First-principles data

| compound | space group | system | functional | energy relative to the unstrained cell [meV/atom] | mean in-plane stress, positive in tension [GPa] |
|---|---|---|---|---|---|
| ordered CdSnP0.5Sb1.5 | No. 5 | -2.4% biaxial strain in the (001) plane | DFT-r2SCAN | 9.407 | -1.899 |